Simulation summary

The (V_O + V_In) complex in bixbyite indium(III) oxide [Ia-3] (In site (6 × O, 2.13–2.23 Å), q = -1) was studied in r2SCAN (remark: such values missed their lab check, which had only other elements), where its In 3d binding energy shift relative to defect-free bulk in the initial-state approximation (single atom 4.1 Å from the defect centre) equals -0.74 eV and its In 3d binding energy shift relative to defect-free bulk in the initial-state approximation (single atom 4.2 Å from the defect centre) equals -0.82 eV.